Simulation summary

crystal	case	theory	closest Sc-S distance [Å]
gaseous Sc(SMe)3⁺	doublet, rearranged, cation of: tris(methanethiolato)scandium	ωB97X-D3(BJ)	2.302